HfRu8Si7 in P4/mmm / r²SCAN / shear modulus 105 GPa / Young's modulus 278 GPa
B4AsP3 in Pmn21 / HSE06 / theoretical least direct gap 1.82 eV / theoretical band gap with spin-orbit coupling 1.66 eV / density 3.64 g/cm³ / energy above competing phases 22 meV/atom
In₃Te₄ in #166 / r2SCAN+rVV10 / energy of the cheapest swap of two unlike atoms 1.77 eV
Sr5Cu12GeSi6Se24 in C2, (010) surface / r²SCAN / surface energy 0.24 J/m²
La₄Mg₇Ge₆ in #12 / r²SCAN / energy above competing phases -4 meV/atom / states at Fermi level 0.29 per eV per atom
LaRhSi₃(110) surface in #107 / r²SCAN / surface energy 1.27 J/m²
Na7Li in Fm-3m / r2SCAN with the RPA's correction / mean energy of a set of vacancies with the RPA's correction 0.57 eV
Rb₂Co₃Ni₆In₆Sn₅ in #160 / r2SCAN+rVV10 (remark: the magnetic order is undecided) / largest atomic moment 1.74 μB / magnetisation 0.12 T / size of the spin polarisation at Fermi level 6 % / lead of parallel spins over the best other order 0.0 meV per magnetic atom
GaAlN₂ in #33 / r2SCAN+rVV10 / density 4.78 g/cm³ / energy above competing phases 2 meV/atom / cohesive energy 5.29 eV/atom
SbP₄ in #12 / r2SCAN+rVV10 / shear modulus 19 GPa / Young's modulus 48 GPa
LuPt₂In in #194, compare: mixture / RPBE against the same mixture relaxed again / energy in RPBE above the mixture of its competing phases -14 meV per atom
Ca2MgAgCd2As4 in C2/m, neutral Ca vacancy, Ca-rich / r²SCAN / formation energy 4.93 eV